Calculated properties

Task: estimate the PET-OMAD-S (machine-learned potential) result for Zr2MoRu (space group Fm-3m, No. 225).
Answer: aggregate compressional wave velocity VP 4.846 km s⁻¹, polycrystalline transverse sound velocity 2.160 km s⁻¹ and Debye temperature from elastic constants 280.5 K

Task: estimate the DFT-r2SCAN result for zinc-blende TiN.
Answer: aggregate compressional wave velocity VP 8.884 km s⁻¹, polycrystalline transverse sound velocity 4.633 km s⁻¹ and Debye temperature from elastic constants 673.3 K
As measured, TiN (B1, Fm-3m) has a Debye temperature of 636 K (calorimetric, computed per mole of metal atoms only, low-temperature specific heat). As measured, TiN (Fm-3m) has a longitudinal speed of sound of 9.4 km/s (Brillouin scattering) and a transverse speed of sound of 5.72 km/s (Brillouin scattering).

Task: estimate the PET-OMAD-S (machine-learned potential) result for cubic BaNbO3 (at 10 gigapascals).
Answer: aggregate compressional wave velocity VP 7.095 km s⁻¹, polycrystalline transverse sound velocity 3.785 km s⁻¹ and Debye temperature from elastic constants 536.6 K

Task: estimate the HISS result for Mg5ZnS2Te4 (space group Cm).
Answer: aggregate compressional wave velocity VP 4.363 km s⁻¹, polycrystalline transverse sound velocity 2.199 km s⁻¹ and Debye temperature from elastic constants 239.8 K

Task: estimate the EAM (force field) result for CuAg (space group Fd-3m, No. 227).
Answer: aggregate compressional wave velocity VP 4.105 km s⁻¹, polycrystalline transverse sound velocity 1.901 km s⁻¹ and Debye temperature from elastic constants 258.9 K

Q: What does DFT-PBEsol give for VCo3Te4 (space group P-43m)?
A: The aggregate compressional wave velocity VP is 3.366 km s⁻¹, the polycrystalline transverse sound velocity is 1.639 km s⁻¹ and the Debye temperature from elastic constants is 198.5 K.

Task: estimate the PET-OMAD-S (machine-learned potential) result for half-Heusler HfPtGe.
Answer: aggregate compressional wave velocity VP 4.249 km s⁻¹, polycrystalline transverse sound velocity 2.121 km s⁻¹ and Debye temperature from elastic constants 265.6 K

Task: estimate the DFT-PBEsol result for Cu2ScInW4O16 (space group C2, No. 5).
Answer: aggregate compressional wave velocity VP 5.133 km s⁻¹, polycrystalline transverse sound velocity 2.579 km s⁻¹ and Debye temperature from elastic constants 383.2 K

Q: What does DFT-PBEsol give for Y2PtGa3 (space group Cm)?
A: The aggregate compressional wave velocity VP is 4.517 km s⁻¹, the polycrystalline transverse sound velocity is 2.505 km s⁻¹ and the Debye temperature from elastic constants is 309.4 K.

Q: What does DFT-PBEsol give for PbSn2ZnSe3S (space group Cm)?
A: The aggregate compressional wave velocity VP is 2.787 km s⁻¹, the polycrystalline transverse sound velocity is 1.469 km s⁻¹ and the Debye temperature from elastic constants is 164.3 K.

Q: What does MACE-MPA-0 (machine-learned potential) give for MgAg4Sn (space group F-43m, No. 216)?
A: The aggregate compressional wave velocity VP is 3.338 km s⁻¹, the polycrystalline transverse sound velocity is 1.535 km s⁻¹ and the Debye temperature from elastic constants is 187.9 K.

Task: estimate the DFT-PBEsol result for MgZn5CdO7 (space group Cm, No. 8).
Answer: aggregate compressional wave velocity VP 5.727 km s⁻¹, polycrystalline transverse sound velocity 2.556 km s⁻¹ and Debye temperature from elastic constants 371.9 K

Q: What does DFT-r2SCAN give for Gd5ScTeO12 (space group P1)?
A: The aggregate compressional wave velocity VP is 5.699 km s⁻¹, the polycrystalline transverse sound velocity is 3.042 km s⁻¹ and the Debye temperature from elastic constants is 422.1 K.

Task: estimate the PET-OMat-S (machine-learned potential) result for TiAgCu4 (space group F-43m, No. 216).
Answer: aggregate compressional wave velocity VP 5.067 km s⁻¹, polycrystalline transverse sound velocity 2.743 km s⁻¹ and Debye temperature from elastic constants 382.9 K

Q: What does DFT-PBEsol give for Ni2Fe3 (space group Immm, No. 71)?
A: The aggregate compressional wave velocity VP is 5.922 km s⁻¹, the polycrystalline transverse sound velocity is 3.167 km s⁻¹ and the Debye temperature from elastic constants is 475.6 K.

Task: estimate the PET-OMat-S (machine-learned potential) result for Pt6GaSb (space group Fm-3m).
Answer: aggregate compressional wave velocity VP 3.807 km s⁻¹, polycrystalline transverse sound velocity 1.583 km s⁻¹ and Debye temperature from elastic constants 211.0 K